- CuGaZrS$_{3}$ [Cmcm]: HSE calculated E$_{g}$ (direct) 1.28 eV, calculated SOC-corrected band gap 1.24 eV